First-principles data

| crystal | symmetry | system | method | remark | result |
|---|---|---|---|---|---|
| gallium monophosphide | F$\bar{4}$3m | phosphorus recoil atom, bonded to 4 Ga, 144-atom cell at 0 K, kicked along [-0.2 -1 -0.57], 29° from pointing at a bonded neighbour, on a line that passes 1.1 Å from the Ga atom 2.1 Å ahead, one trajectory after a recoil of 20.6 eV | r²SCAN molecular dynamics | may be off, as a trajectory didn't conserve energy well | potential energy relative to the perfect crystal at 436.98 fs 13.14 eV; potential energy relative to the perfect crystal at 654.2 fs 10.94 eV; potential energy relative to the perfect crystal at 977.69 fs 8.44 eV |
| ordered In$_{0.5}$Ga$_{0.5}$As | - | arsenic recoil atom, CuAu-ordered zinc blende structure, bonded to 2 Ga and 2 In, 144-atom cell at 0 K, kicked about 3° off [111], 70° from pointing at a bonded neighbour, on a line that passes 2.2 Å from the As atom 3.3 Å ahead, one trajectory after a recoil of 9.95 eV | DFT (r2SCAN) | not checked against measurements | max. PE over trajectory frames (perfect lattice taken as zero) 8.79 eV |
| carborundum | P6$_3$mc | silicon recoil atom, 4H polytype, on one of the polytype's inequivalent sites, bonded to 4 C, 192-atom cell at 0 K, kicked about 3° off [0001], 3° from pointing at a bonded neighbour, on a line that passes 0.1 Å from the C atom 1.9 Å ahead, one trajectory after a recoil of 61.6 eV | HSE06 on r²SCAN geometries | not checked against measurements | max. PE over trajectory frames (perfect lattice taken as zero) 47.23 eV |
| aluminium arsenide | F$\bar{4}$3m | arsenic recoil atom, bonded to 4 Al, 144-atom cell at 0 K, kicked along [-0.08 -1 -0.75], 33° from pointing at a bonded neighbour, on a line that passes 0.6 Å from the As atom 4.0 Å ahead, one trajectory after a recoil of 46.9 eV | r²SCAN molecular dynamics | - | potential energy relative to the perfect crystal at 6.19 fs 2.93 eV; potential energy relative to the perfect crystal at 8.32 fs 5.23 eV; potential energy relative to the perfect crystal at 12.82 fs 8.54 eV; potential energy relative to the perfect crystal at 17.67 fs 7.51 eV; potential energy relative to the perfect crystal at 26.88 fs 16.78 eV; potential energy relative to the perfect crystal at 40.86 fs 15.07 eV |
| hafnium(IV) oxide | - | oxygen recoil atom, monoclinic baddeleyite structure, axes a < b < c, β = 99°, bonded to 3 Hf, 192-atom cell at 0 K, kicked along [-0.48 0.21 1], 46° from pointing at a bonded neighbour, on a line that passes 1.1 Å from the O atom 2.5 Å ahead, one trajectory after a recoil of 88.7 eV | DFT (r2SCAN) | not checked against measurements; the pseudopotentials are a few % off in the closest collision | max. PE over trajectory frames (perfect lattice taken as zero) 61.63 eV |
| tungsten(IV) sulfide | - | tungsten recoil atom, 2H polytype, bonded to 6 S, 150-atom cell at 0 K, at r2SCAN+rVV10's lattice, kicked along [-1 0.73 0.27 -0.02], 55° from pointing at a bonded neighbour, on a line that passes 0.8 Å from the W atom 3.1 Å ahead, one trajectory after a recoil of 51.4 eV | r²SCAN molecular dynamics | - | potential energy relative to the perfect crystal at 96 fs 33.20 eV; potential energy relative to the perfect crystal at 141.28 fs 33.75 eV; potential energy relative to the perfect crystal at 210.53 fs 34.58 eV; potential energy relative to the perfect crystal at 313.32 fs 34.08 eV; potential energy relative to the perfect crystal at 473.98 fs 31.23 eV; potential energy relative to the perfect crystal at 703.78 fs 26.54 eV |
| gallium(III) antimonide | F$\bar{4}$3m | gallium recoil atom, bonded to 4 Sb, 144-atom cell at 0 K, kicked along [-1 0.15 0.55], 46° from pointing at a bonded neighbour, on a line that passes 1.2 Å from the Sb atom 4.9 Å ahead, one trajectory after a recoil of 24.8 eV | RPBE on r²SCAN geometries | not checked against measurements | max. PE over trajectory frames (perfect lattice taken as zero) 17.42 eV |
| InP | F-43m | recoiling In atom, bonded to 4 P, 144-atom cell at 0 K, kicked along [0.34 0.92 -1], 49° from pointing at a bonded neighbour, on a line that passes 1.0 Å from the In atom 4.0 Å ahead, one trajectory after a recoil of 14.3 eV | r²SCAN molecular dynamics | - | potential energy relative to the perfect crystal at 76.85 fs 7.68 eV; potential energy relative to the perfect crystal at 113.93 fs 8.81 eV; potential energy relative to the perfect crystal at 169.98 fs 10.71 eV; potential energy relative to the perfect crystal at 248.25 fs 10.49 eV; potential energy relative to the perfect crystal at 374.22 fs 8.65 eV; potential energy relative to the perfect crystal at 560.76 fs 9.21 eV |
| boron nitride | F$\bar{4}$3m | nitrogen recoil atom, bonded to 4 B, 184-atom cell at 0 K, kicked along [-0.2 -1 -0.57], 29° from pointing at a bonded neighbour, on a line that passes 0.8 Å from the B atom 1.4 Å ahead, one trajectory after a recoil of 35.7 eV | r²SCAN molecular dynamics | - | potential energy relative to the perfect crystal at 2.54 fs 7.09 eV; potential energy relative to the perfect crystal at 3.58 fs 12.77 eV; potential energy relative to the perfect crystal at 5.3 fs 15.03 eV; potential energy relative to the perfect crystal at 8.21 fs 17.14 eV; potential energy relative to the perfect crystal at 11.71 fs 22.34 eV; potential energy relative to the perfect crystal at 17.1 fs 25.18 eV |
| AlF3 | - | recoiling F atom, α-AlF3 structure, bonded to 2 Al, 176-atom cell at 0 K, kicked about 3° off [0001], 54° from pointing at a bonded neighbour, on a line that passes 0.8 Å from the F atom 4.1 Å ahead, one trajectory after a recoil of 15.7 eV | r²SCAN molecular dynamics | - | potential energy relative to the perfect crystal at 31.26 fs 8.53 eV; potential energy relative to the perfect crystal at 46.49 fs 11.74 eV; potential energy relative to the perfect crystal at 69.68 fs 10.47 eV; potential energy relative to the perfect crystal at 103.62 fs 10.13 eV; potential energy relative to the perfect crystal at 152.16 fs 9.42 eV |
| Sb2Te3 | - | recoiling Te atom, tetradymite structure, bonded to 6 Sb, 140-atom cell at 0 K, at r2SCAN+rVV10's lattice, kicked along [0.61 -1 0.39 -0.08], 37° from pointing at a bonded neighbour, on a line that passes 1.6 Å from the Te atom 4.0 Å ahead, one trajectory after a recoil of 20.6 eV | r²SCAN molecular dynamics | - | potential energy relative to the perfect crystal at 7.03 fs 0.32 eV; potential energy relative to the perfect crystal at 11.11 fs 0.84 eV; potential energy relative to the perfect crystal at 17.35 fs 2.18 eV; potential energy relative to the perfect crystal at 23.87 fs 4.22 eV; potential energy relative to the perfect crystal at 35.93 fs 6.98 eV; potential energy relative to the perfect crystal at 52.87 fs 7.85 eV |
| indium gallium zinc oxide | - | oxygen recoil atom, layered, Ga/Zn-ordered structure, axes b < a < c, bonded to 2 Ga and 2 Zn, 182-atom cell at 0 K, kicked along [-0.03 -1 -0.16], 44° from pointing at a bonded neighbour, on a line that passes 0.7 Å from the Ga atom 3.9 Å ahead, one trajectory after a recoil of 17.2 eV | r²SCAN molecular dynamics | may be off, as a trajectory didn't conserve energy well; may depend on the k-points and the cell's size | potential energy relative to the perfect crystal at 3.12 fs 1.37 eV; potential energy relative to the perfect crystal at 3.91 fs 2.12 eV; potential energy relative to the perfect crystal at 5.5 fs 3.92 eV; potential energy relative to the perfect crystal at 8.9 fs 6.32 eV; potential energy relative to the perfect crystal at 12.78 fs 6.81 eV; potential energy relative to the perfect crystal at 19.33 fs 8.46 eV |
| aluminium antimonide | F$\bar{4}$3m | aluminum recoil atom, bonded to 4 Sb, 144-atom cell at 0 K, kicked about 3° off [110], 38° from pointing at a bonded neighbour, on a line that passes 0.2 Å from the Al atom 4.4 Å ahead, one trajectory after a recoil of 11.9 eV | HSE06 on r²SCAN geometries | not checked against measurements | max. PE over trajectory frames (perfect lattice taken as zero) 10.15 eV |
| gallium mononitride | P6$_3$mc | nitrogen recoil atom, wurtzite structure, bonded to 4 Ga, 192-atom cell at 0 K, kicked along [0.19 0.81 -1 0.17], 14° from pointing at a bonded neighbour, on a line that passes 0.5 Å from the Ga atom 1.9 Å ahead, one trajectory after a recoil of 20.6 eV | PBEsol on r²SCAN geometries | not checked against measurements | max. PE over trajectory frames (perfect lattice taken as zero) 16.06 eV |
| disilicon dinitride oxide | - | oxygen recoil atom, sinoite structure, axes c < b < a, bonded to 2 Si, 200-atom cell at 0 K, kicked about 3° off the line of one of its bonds, towards that neighbour, 3° from pointing at a bonded neighbour, 84° from the c axis, on a line that passes 0.1 Å from the Si atom 1.6 Å ahead, one trajectory after a recoil of 51.4 eV | HSE06 on r²SCAN geometries | not checked against measurements; the pseudopotentials are a few % off in the closest collision | max. PE over trajectory frames (perfect lattice taken as zero) 41.50 eV |
| ordered Si$_{0.5}$Ge$_{0.5}$ | F$\bar{4}$3m | silicon recoil atom, bonded to 4 Ge, 144-atom cell at 0 K, kicked along [-1 0.15 0.55], 46° from pointing at a bonded neighbour, on a line that passes 1.1 Å from the Ge atom 4.5 Å ahead, one trajectory after a recoil of 29.7 eV | r²SCAN molecular dynamics | - | potential energy relative to the perfect crystal at 37.41 fs 10.26 eV; potential energy relative to the perfect crystal at 56.52 fs 15.73 eV; potential energy relative to the perfect crystal at 82.46 fs 18.23 eV; potential energy relative to the perfect crystal at 125.42 fs 23.75 eV; potential energy relative to the perfect crystal at 185.04 fs 22.45 eV; potential energy relative to the perfect crystal at 279.22 fs 17.80 eV |